Simulation summary

Crystal & Space group & Case & Theory & Surface energy [J/m2] \\
\hline
(10$\bar{1}$0) Ag$_3$In surface & P$\bar{3}$m1, no. 164 & thickness t = 7.8 Å & DFT (LDA) & 0.8 \\
Pt2Ga3 & P-3m1 & (0001) surface, 5.3 Å film & PET-OMAD-S (machine-learned potential) & 1.0 \\